[DFT (PBEsol)] cubic SrTiO3, Gd at the Sr position, 1 in 8 (remark: doubtful: the cell's symmetry or starting geometry may have kept it from a lower structure): substitution energy E_sub = -0.34 eV
[HSE06 hybrid DFT] Cu3Au-type MnPt3, Al at the Mn position, 1 in 8 (remark: doubtful: it includes the strain energy of another functional's geometry): substitution energy E_sub = -0.84 eV
[mBEEF] Nb6IrSn (Pm-3), As substituting for Sn, 1 in 4 (remark: doubtful: it includes the strain energy of another functional's geometry): substitution energy E_sub = -0.62 eV
[r2SCAN meta-GGA] ordered GaP0.8Sb0.2 (Cm), Sn at the Ga position (site 3 of 5), 1 in 15: substitution energy E_sub = 1.96 eV
[PET-OMAD-S (machine-learned potential)] BeCN2 (I-4m2), Ge at the C position, 1 in 9: substitution energy E_sub = 3.53 eV
[rMS-RPBEl] SrIrIn4 (Pmma), Zn at the In position (next to 2 Ir), 1 in 16 (remark: doubtful: it includes the strain energy of another functional's geometry): substitution energy E_sub = 0.05 eV
[PET-OMat-S (machine-learned potential)] Nb3B2 (P4/mbm), Se substituting for B, 1 in 12: substitution energy E_sub = 1.83 eV
[optPBE-vdW] CdZnSeTe (Pmn21), Ga at the Zn position, 1 in 8 (remark: doubtful: it includes the strain energy of another functional's geometry): substitution energy E_sub = 0.94 eV
[PET-OMat-S (machine-learned potential)] InGa5PAs5 (P2), Be at the Ga position (site 2 of 3), 1 in 10: substitution energy E_sub = 0.41 eV
[DFT (PBEsol)] Ti4GeN2 (Cmcm), Sn at the Ti position (14-fold site), 1 in 24: substitution energy E_sub = 3.80 eV
[MACE-MPA-0 (machine-learned potential)] K2SCl6 (Fm-3m), Se at the Cl position, 1 in 24: substitution energy E_sub = 1.50 eV
[r2SCAN+SOC] SrNiSn3 (I4mm), Ca substituting for Sr, 1 in 5 (remark: doubtful: it includes the strain energy of another functional's geometry): substitution energy E_sub = 0.40 eV
[PET-MAD-S 1.6 (machine-learned potential)] Ni3Ga2Al (P-3m1), Zn substituting for Ga, 1 in 12: substitution energy E_sub = 0.08 eV
[DFT-LDA] GeF2 (P212121), Bi at the Ge position, 1 in 8 (remark: doubtful: it includes the strain energy of another functional's geometry): substitution energy E_sub = 1.25 eV
[r2SCAN meta-GGA] Co3Se4O10Cl2 (C2/m), Li at the Co position (site 1 of 2), 1 in 6: substitution energy E_sub = -1.46 eV
[PET-OMat-S (machine-learned potential)] ordered SnS0.5Se0.5 (R3m), In at the Sn position (next to 3 S), 1 in 14 (remark: doubtful: it includes the strain energy of another functional's geometry): substitution energy E_sub = 0.02 eV
[r2SCAN meta-GGA] Sr2PdNiAs4 (Pm), Pt substituting for Pd, 1 in 4: substitution energy E_sub = -0.14 eV
[HSE06 hybrid DFT] Zr3AlN (Cmcm), Sc at the Zr position (15-fold site), 1 in 18: substitution energy E_sub = 0.16 eV
[DFT (PBEsol)] A15 Nb3In, Zr at the In position, 1 in 8 (remark: doubtful): substitution energy E_sub = -0.13 eV
[r2SCAN+SOC] ScPt2Ag (I4/mmm), Li substituting for Ag, 1 in 8 (remark: doubtful: it includes the strain energy of another functional's geometry): substitution energy E_sub = -0.72 eV
[optB88-vdW] half-Heusler TiPtGe, Cr at the Ge position, 1 in 8: substitution energy E_sub = 3.16 eV
[HSE06 hybrid DFT] La3Te2S (P-3m1), Br at the Te position, 1 in 8: substitution energy E_sub = 0.69 eV
[N12] AuCuSn2 (P-1), Pt at the Au position (site 1 of 2), 1 in 6 (remark: doubtful: it includes the strain energy of another functional's geometry): substitution energy E_sub = -0.91 eV
[r2SCAN meta-GGA] CrIr8 (I4/mmm), Cu at the Ir position (next to 1 Cr and 11 Ir), 1 in 24: substitution energy E_sub = 0.69 eV
[DFT (PBEsol)] cinnabar CdTe, Sc at the Cd position, 1 in 12 (remark: doubtful): substitution energy E_sub = -0.84 eV
[HSE06 hybrid DFT] Ni2AgTe3 (P-3m1), I substituting for Te, 1 in 18 (remark: doubtful: it includes the strain energy of another functional's geometry): substitution energy E_sub = 0.19 eV
[r2SCAN meta-GGA] MoVSe2Te2 (P3m1), Ga substituting for Mo, 1 in 4 (remark: doubtful: it includes the strain energy of another functional's geometry): substitution energy E_sub = 2.47 eV
[DFT (PBEsol)] antiperovskite Ni3ZnC, Al at the Zn position, 1 in 8: substitution energy E_sub = -0.89 eV
[DFT (PBEsol)] Sr2HfPtO6 (C2/m), Bi at the Hf position, 1 in 4: substitution energy E_sub = 8.40 eV
[rVV10] 3R-GaSe, Pb at the Ga position (site 2 of 2), 1 in 14: substitution energy E_sub = 1.55 eV
[HSE06 hybrid DFT] W2P3 (C2/m), As at the P position (site 1 of 3), 1 in 18: substitution energy E_sub = 0.57 eV
[MS1] Cd4S3Se (C2/m), Cl substituting for S (site 2 of 2), 1 in 12 (remark: doubtful: it includes the strain energy of another functional's geometry): substitution energy E_sub = -0.71 eV